First-principles data

Task: estimate the HSE06 hybrid DFT result for isolated Pt adatom on an unsupported 1T-ZrS2 monolayer (remark: at one charge the adatom has sunk in, nearly as a split interstitial; such values missed their lab check).
Answer: (2+/0) charge transition level above the VBM 0.42 eV, (2+/0) charge transition level below the CBM 1.63 eV and defect level ε(+2/0) with respect to the vacuum level -6.69 eV